Mg8Pd19AuP8 (I4/mmm)
functional: r²SCAN
electronic density of states near the Fermi level (within about 0.4 eV): 0.216 states/eV per atom

GaHf$_{3}$N$_{2}$ (#194), $\mathrm{Si_{Ga}}$ center, 25% Si-doped
functional: r²SCAN
electronic density of states near the Fermi level (within about 0.4 eV): 0.306 states/eV per atom

Sn$_{3}$TiSAsSe$_{6}$ (#8), widely separated impurity pair
functional: optB86b-vdW
electronic density of states near the Fermi level (within about 0.4 eV): 0.358 states/eV per atom

palladium, $\mathrm{Sb_{Pd}}$ center, on 1 of 27 sublattice sites
functional: PBEsol
electronic density of states near the Fermi level (within about 0.4 eV): 1.484 states/eV per atom

VWNb$_{2}$S$_{8}$ (#25)
functional: PBEsol
electronic density of states near the Fermi level (within about 0.4 eV): 0.591 states/eV per atom

VPd3 (P63/mmc)
functional: optB86b-vdW
electronic density of states near the Fermi level (within about 0.4 eV): 0.960 states/eV per atom
spin polarization P close to the Fermi level: 48.49 %
maximum atom-resolved spin moment: 0.997 Bohr magnetons

La2TiIr4Ge3 (P-4m2), neutral Ti-on-Ge antisite (4-fold site), 30-atom cell
functional: r²SCAN+SOC
remark: doubtful: the average over energy may be far from the value at the Fermi level itself, and can even change the other way
electronic density of states near the Fermi level (within about 0.4 eV): 0.600 states/eV per atom

Pd$_{5}$Ti$_{3}$ (#123), $\mathrm{Be_{Pd}}$ center (next to 2 Pd and 8 Ti), 20% Be-doped
functional: PBEsol
electronic density of states near the Fermi level (within about 0.4 eV): 0.555 states/eV per atom

L12 GaFe$_{3}$ (#221), $\mathrm{Mo_{Ga}}$ center, on 1 of 8 sublattice sites
functional: PBEsol
remark: doubtful
electronic density of states near the Fermi level (within about 0.4 eV): 0.785 states/eV per atom
spin polarization P close to the Fermi level: -24.17 %
total magnetic moment per cell: 51.19 Bohr magnetons
maximum atom-resolved spin moment: 2.295 Bohr magnetons

Ti$_{2}$LaSrO$_{6}$ (#31), $\mathrm{Sr_{La}}^{×}$ center, 40-atom host supercell
functional: vdW-DF
electronic density of states near the Fermi level (within about 0.4 eV): 0.253 states/eV per atom

Mo$_{3}$Ti$_{2}$Si$_{3}$ (#15), $\mathrm{Ag_{Ti}}$ center, on 1 of 8 sublattice sites
functional: PBEsol
electronic density of states near the Fermi level (within about 0.4 eV): 0.625 states/eV per atom

ordered Sn$_{0.5}$Ge$_{0.5}$ (#8), $\mathrm{As_{Ge}}$ center (next to 2 Ge and 2 Sn), on 1 of 18 sublattice sites
functional: PBEsol+D3(BJ)
electronic density of states near the Fermi level (within about 0.4 eV): 0.152 states/eV per atom

Al$_{9}$CaSr$_{2}$ (#166), $\mathrm{V_{Al}}^{×}$ center (site 3 of 3), 48-atom host supercell
functional: MS-B86bl
electronic density of states near the Fermi level (within about 0.4 eV): 0.396 states/eV per atom

Pd$_{6}$WMg (#123), $\mathrm{Mg_{W}}^{×}$ center, 32-atom host supercell
functional: r²SCAN-L
electronic density of states near the Fermi level (within about 0.4 eV): 0.566 states/eV per atom

ordered Mg$_{0.5}$Zn$_{0.5}$Sc (#225), $\mathrm{Ga_{Zn}}$ center, on 1 of 8 sublattice sites
functional: vdW-DF
electronic density of states near the Fermi level (within about 0.4 eV): 0.941 states/eV per atom

ordered Hf$_{0.75}$Ti$_{0.25}$Se$_{1.5}$Te$_{0.5}$ (#10), $\mathrm{Sb_{Se}}$ center (next to 3 Hf), on 1 of 24 sublattice sites
functional: HSE06+D3(BJ)
electronic density of states near the Fermi level (within about 0.4 eV): 0.187 states/eV per atom